AgCdBr3 (space group R3c), element: Ag
functional: r²SCAN, harmonic
RMS displacement of Ag along one axis at 298 K (r2SCAN): 0.198 angstrom